First-principles data

Q: What does r2SCAN give for Mg2CdHg5Se2Te6 (space group P1, triclinic)?
A: The energy of mixing from MgCd3SeTe3 and MgHg3SeTe3 in the Cm structure is -1.360 meV/atom.